Q: What does r2SCAN give for an O atom (bonded to 1 In and 2 Ga; 3.51 Å from the defect) at interstitial H (charge -1; as H on metal; nearest metals Zn at 1.7 Å, In at 2.1 Å, Zn at 2.9 Å, In at 2.9 Å and Ga at 3.3 Å) in low-density amorphous structure of InGaZnO4 at 4.75 grams per cubic centimetre (remark: not checked against measurements; a learned potential made the glass; usually not the lowest form at this charge; without the cell's charged background, about 0.2 eV higher per unit of positive charge; with the core hole its sign may differ)?
A: The initial-state O 1s binding-energy shift (relative to its element's mean in the defect-free film) is 0.12 eV and the initial-state O 1s binding-energy shift (relative to the same atom without the defect) is -0.03 eV.